the aqueous cleavage of the In-Sb bond of In(OH)2(H2O)-SbH2 (a cluster model of InSb) by HCl, 3 further explicit waters, etchant at 1 mol/L, its parts already together, a path on which the metal first binds the new group | PBE0-D3(BJ)/SMD//B3LYP-D4 (remark: this method missed its lab check; includes the metal's uptake of water; the metal may hold too few waters) | free energy of intermediate 2, with the bond unbroken and a new non-aqua ligand on the metal centre, relative to the isolated reactants at 25 °C 14.5 kJ/mol
aqueous reaction of the HF2⁻ ion with SiF3-OB(OH)2 (a model cluster for borosilicate glass) that breaks the Si–O bond, associative pathway, 3 additional explicit waters, etchant concentration 1 mol/L | LC-ωPBE-D3(BJ)/SMD//B3LYP-D4 (remark: this method missed its lab check) | ΔG(IM2) relative to isolated reactants (adduct, T = 25 °C) -24.7 kJ/mol
HF2⁻-induced Si–Si cleavage of SiH2(OH)-SiH(SiH3)2 in water (cluster model for Si), associative pathway, 3 additional explicit waters, etchant concentration 1 mol/L | ωB97M-V/C-PCM//B3LYP-D4 (remark: this method missed its lab check) | G(INT2) − G(separated reactants) at 25 °C (bond broken, new group on the center) 28.4 kJ/mol
the aqueous cleavage of the Al-Sb bond of Al(OH)2(H2O)-SbH2 (a cluster model of AlSb) by HF, 3 further explicit waters, etchant at 1 mol/L, a path on which the metal first binds the new group | r2SCAN-D4/SMD//B3LYP-D4 (remark: this method missed its lab check; includes the metal's uptake of water; the metal may hold too few waters) | Gibbs energy of the second intermediate relative to the separated reactants (with the bond broken and a new group other than water on the metal, 25 °C) -60.3 kJ/mol | G_rel of the 3rd TS (H transfer, T = 25 °C, zero at separated reactants) -54.3 kJ/mol